Computed values

CH3CH(CH3)NCHCH3 adsorbate on the Al/Ni-terminated NiAl(110) facet by rev-vdW-DF2 -> adsorption zero-point energy difference, adsorbed minus free state 0.05 eV, net QTAIM charge on the adsorbate -0.14 e, adsorption-induced work function change at a coverage of one adsorbate per 0.94 nm² -1.55 eV, highest unscaled harmonic adsorbate frequency ω_max 3087 cm-1
Al(C2H5)3 on the Al-terminated (110) surface of Al3Ta by rev-vdW-DF2 (remark: some starts fell apart, so it may be short-lived) -> adsorption zero-point energy difference, adsorbed minus free state 0.02 eV, net QTAIM charge on the adsorbate -1.04 e, adsorption-induced work function change at a coverage of one adsorbate per 1.4 nm² -0.35 eV, highest unscaled harmonic adsorbate frequency ω_max 2992 cm-1
CF2O adsorbed on the Mo (110) facet by rev-vdW-DF2 (remark: some starts fell apart, so it may be short-lived) -> adsorption zero-point energy difference, adsorbed minus free state -0.05 eV, net QTAIM charge on the adsorbate -1.23 e, adsorption-induced work function change at a coverage of one adsorbate per 1.12 nm² 0.32 eV, highest unscaled harmonic adsorbate frequency ω_max 917 cm-1
Al(C2H5)2F adsorbed on Al/Ir-terminated IrAl(110) by rev-vdW-DF2 -> adsorption zero-point energy difference, adsorbed minus free state 0.04 eV, net QTAIM charge on the adsorbate 0.25 e, adsorption-induced work function change at a coverage of one adsorbate per 1.02 nm² -0.47 eV, highest unscaled harmonic adsorbate frequency ω_max 2987 cm-1
SiI3OH adsorbate on the silicon-terminated (112) face of tetragonal-phase MoSi2 by rev-vdW-DF2 -> adsorption zero-point energy difference, adsorbed minus free state 0.01 eV, net QTAIM charge on the adsorbate 0.02 e, adsorption-induced work function change at a coverage of one adsorbate per 1.24 nm² -0.23 eV, highest unscaled harmonic adsorbate frequency ω_max 3280 cm-1
HCN adsorbate on the Hf/N-terminated HfN(100) facet by rev-vdW-DF2 (remark: the program warned about an electronic state) -> adsorption zero-point energy difference, adsorbed minus free state 0.05 eV, net QTAIM charge on the adsorbate -1.08 e, adsorption-induced work function change at a coverage of one adsorbate per 1.03 nm² 0.27 eV, highest unscaled harmonic adsorbate frequency ω_max 2874 cm-1
atomic Cl adsorbed on Si-terminated IrSi(011) (axes b < a < c) by rev-vdW-DF2 -> adsorption zero-point energy difference, adsorbed minus free state 0.03 eV, net QTAIM charge on the adsorbate -0.73 e, adsorption-induced work function change at a coverage of one adsorbate per 1.57 nm² 0.22 eV, highest unscaled harmonic adsorbate frequency ω_max 325 cm-1
TiI3 adsorbed on Si/Ti-terminated Ti5Si3(0001) by rev-vdW-DF2 -> adsorption zero-point energy difference, adsorbed minus free state 0.02 eV, net QTAIM charge on the adsorbate -0.38 e, adsorption-induced work function change at a coverage of one adsorbate per 1.44 nm² 0.17 eV, highest unscaled harmonic adsorbate frequency ω_max 209 cm-1
adsorbed SiH3OCH(CH3)2 on the Si termination of C49-TiSi2(021) (indexed with a < c < b) by rev-vdW-DF2 -> adsorption zero-point energy difference, adsorbed minus free state 0.03 eV, net QTAIM charge on the adsorbate -0.07 e, adsorption-induced work function change at a coverage of one adsorbate per 1.36 nm² -0.91 eV, highest unscaled harmonic adsorbate frequency ω_max 3018 cm-1
CH3I adsorbed on Ni/Si-terminated NiSi(111) by rev-vdW-DF2 -> adsorption zero-point energy difference, adsorbed minus free state 0.02 eV, net QTAIM charge on the adsorbate 0.10 e, adsorption-induced work function change at a coverage of one adsorbate per 1.16 nm² -0.75 eV, highest unscaled harmonic adsorbate frequency ω_max 3107 cm-1
Co(acac)2 adsorbed on Al/Co-terminated CoAl(110), acac: acetylacetonate by rev-vdW-DF2 -> adsorption zero-point energy difference, adsorbed minus free state -0.03 eV, net QTAIM charge on the adsorbate -1.86 e, adsorption-induced work function change at a coverage of one adsorbate per 1.6 nm² -0.99 eV, highest unscaled harmonic adsorbate frequency ω_max 3034 cm-1
Al(N(CH3)2)2(CH3) adsorbed on Al-terminated Al3Ti(110) by rev-vdW-DF2 -> adsorption zero-point energy difference, adsorbed minus free state 0.06 eV, net QTAIM charge on the adsorbate -0.88 e, adsorption-induced work function change at a coverage of one adsorbate per 1.4 nm² -0.60 eV, highest unscaled harmonic adsorbate frequency ω_max 3011 cm-1
Al(C2H5)I2 adsorbed on Al/Sc-terminated Al3Sc(111) by rev-vdW-DF2 (remark: some starts fell apart, so it may be short-lived) -> adsorption zero-point energy difference, adsorbed minus free state -0.01 eV, net QTAIM charge on the adsorbate -0.82 e, adsorption-induced work function change at a coverage of one adsorbate per 1.16 nm² -0.01 eV, highest unscaled harmonic adsorbate frequency ω_max 2980 cm-1
Ta(CH3)3Cl2 on the Si-terminated (10-12) surface of TaSi2 by rev-vdW-DF2 -> adsorption zero-point energy difference, adsorbed minus free state 0.11 eV, net QTAIM charge on the adsorbate -1.04 e, adsorption-induced work function change at a coverage of one adsorbate per 1.53 nm² -0.15 eV, highest unscaled harmonic adsorbate frequency ω_max 3038 cm-1
H2O2 adsorbed on Ir(111) by rev-vdW-DF2 -> adsorption zero-point energy difference, adsorbed minus free state 0.02 eV, net QTAIM charge on the adsorbate 0.01 e, adsorption-induced work function change at a coverage of one adsorbate per 1.03 nm² -0.08 eV, highest unscaled harmonic adsorbate frequency ω_max 3456 cm-1
SiH3Cl adsorbed on W(110) by rev-vdW-DF2 (remark: some starts fell apart, so it may be short-lived) -> adsorption zero-point energy difference, adsorbed minus free state -0.05 eV, net QTAIM charge on the adsorbate -0.71 e, adsorption-induced work function change at a coverage of one adsorbate per 1.14 nm² 0.07 eV, highest unscaled harmonic adsorbate frequency ω_max 1625 cm-1
CH3C(CH2)NCCH2 adsorbed on Si-terminated CoSi2(111) by rev-vdW-DF2 -> adsorption zero-point energy difference, adsorbed minus free state 0.07 eV, net QTAIM charge on the adsorbate -1.16 e, adsorption-induced work function change at a coverage of one adsorbate per 1.12 nm² -0.80 eV, highest unscaled harmonic adsorbate frequency ω_max 3162 cm-1
H2O/θ-CuAl2(001) (Al-terminated) by rev-vdW-DF2 -> adsorption zero-point energy difference, adsorbed minus free state 0.07 eV, net QTAIM charge on the adsorbate -0.16 e, adsorption-induced work function change at a coverage of one adsorbate per 1.46 nm² -0.29 eV, highest unscaled harmonic adsorbate frequency ω_max 3575 cm-1
cyclic fragment cyclo[C(CH2)CHCHCHCH] on Ni-terminated δ-Ni2Si(100), indexed with b < a < c by rev-vdW-DF2 -> adsorption zero-point energy difference, adsorbed minus free state -0.02 eV, net QTAIM charge on the adsorbate -0.39 e, adsorption-induced work function change at a coverage of one adsorbate per 1.05 nm² -0.71 eV, highest unscaled harmonic adsorbate frequency ω_max 3107 cm-1
CH3CH(CH3)NCH2 adsorbed on the Ni (111) facet by rev-vdW-DF2 -> adsorption zero-point energy difference, adsorbed minus free state 0 eV, net QTAIM charge on the adsorbate -0.39 e, adsorption-induced work function change at a coverage of one adsorbate per 0.85 nm² -0.91 eV, highest unscaled harmonic adsorbate frequency ω_max 3015 cm-1
(CH3)3CNH2 adsorbed on the Ru (0001) facet by rev-vdW-DF2 -> adsorption zero-point energy difference, adsorbed minus free state 0.02 eV, net QTAIM charge on the adsorbate 0.12 e, adsorption-induced work function change at a coverage of one adsorbate per 1.02 nm² -1.30 eV, highest unscaled harmonic adsorbate frequency ω_max 3332 cm-1
SiHI3 adsorbed on Cu(111) by rev-vdW-DF2 (remark: some starts fell apart, so it may be short-lived) -> adsorption zero-point energy difference, adsorbed minus free state -0.03 eV, net QTAIM charge on the adsorbate 0.00 e, adsorption-induced work function change at a coverage of one adsorbate per 0.9 nm² -1.02 eV, highest unscaled harmonic adsorbate frequency ω_max 2073 cm-1
SiCl2 on the Si-terminated (10-12) surface of NbSi2 by rev-vdW-DF2 -> adsorption zero-point energy difference, adsorbed minus free state 0.04 eV, net QTAIM charge on the adsorbate -0.21 e, adsorption-induced work function change at a coverage of one adsorbate per 1.53 nm² 0.12 eV, highest unscaled harmonic adsorbate frequency ω_max 511 cm-1
SiF3I adsorbed on Si-terminated Mo3Si(110) by rev-vdW-DF2 -> adsorption zero-point energy difference, adsorbed minus free state 0.01 eV, net QTAIM charge on the adsorbate -0.02 e, adsorption-induced work function change at a coverage of one adsorbate per 1.35 nm² -0.13 eV, highest unscaled harmonic adsorbate frequency ω_max 942 cm-1
Rh(CH2CHCH2)3 adsorbate on the Al/Rh-terminated RhAl(110) facet by rev-vdW-DF2 -> adsorption zero-point energy difference, adsorbed minus free state -0.02 eV, net QTAIM charge on the adsorbate -0.02 e, adsorption-induced work function change at a coverage of one adsorbate per 1.77 nm² -0.81 eV, highest unscaled harmonic adsorbate frequency ω_max 3117 cm-1
SiBr3Cl adsorbed on Si-terminated ZrSi2(021) (axes c < a < b) by rev-vdW-DF2 -> adsorption zero-point energy difference, adsorbed minus free state 0.01 eV, net QTAIM charge on the adsorbate -0.06 e, adsorption-induced work function change at a coverage of one adsorbate per 0.92 nm² -0.30 eV, highest unscaled harmonic adsorbate frequency ω_max 561 cm-1
Rh(EtCp)(chd) adsorbed on Rh(111), chd: 1,3-cyclohexadiene by rev-vdW-DF2 -> adsorption zero-point energy difference, adsorbed minus free state -0.09 eV, net QTAIM charge on the adsorbate 0.18 e, adsorption-induced work function change at a coverage of one adsorbate per 1.57 nm² -1.57 eV, highest unscaled harmonic adsorbate frequency ω_max 3113 cm-1
RuF5 on CsCl-structured RuSi(110), mixed Ru/Si termination by rev-vdW-DF2 (remark: some starts fell apart, so it may be short-lived) -> adsorption zero-point energy difference, adsorbed minus free state -0.03 eV, net QTAIM charge on the adsorbate -2.70 e, adsorption-induced work function change at a coverage of one adsorbate per 0.97 nm² 1.22 eV, highest unscaled harmonic adsorbate frequency ω_max 590 cm-1
Al(C2H5)2(acac) adsorbed on Al-terminated RuAl(100), acac: acetylacetonate by rev-vdW-DF2 -> adsorption zero-point energy difference, adsorbed minus free state -0.03 eV, net QTAIM charge on the adsorbate -1.86 e, adsorption-induced work function change at a coverage of one adsorbate per 1.61 nm² 0.09 eV, highest unscaled harmonic adsorbate frequency ω_max 3050 cm-1
CH3CH2CH2CH3 adsorbate on the N/Ti-terminated TiN(100) facet by rev-vdW-DF2 -> adsorption zero-point energy difference, adsorbed minus free state 0 eV, net QTAIM charge on the adsorbate -0.06 e, adsorption-induced work function change at a coverage of one adsorbate per 1.07 nm² -0.25 eV, highest unscaled harmonic adsorbate frequency ω_max 3007 cm-1
H2O adsorbate on the Co/Si-terminated CoSi(100) facet by rev-vdW-DF2 -> adsorption zero-point energy difference, adsorbed minus free state 0.09 eV, net QTAIM charge on the adsorbate 0.05 e, adsorption-induced work function change at a coverage of one adsorbate per 1.17 nm² -0.38 eV, highest unscaled harmonic adsorbate frequency ω_max 3663 cm-1
SiH2Cl2 adsorbed on Si-terminated TiSi(210) (axes b < c < a) by rev-vdW-DF2 -> adsorption zero-point energy difference, adsorbed minus free state -0.02 eV, net QTAIM charge on the adsorbate -0.90 e, adsorption-induced work function change at a coverage of one adsorbate per 0.97 nm² 0.20 eV, highest unscaled harmonic adsorbate frequency ω_max 2146 cm-1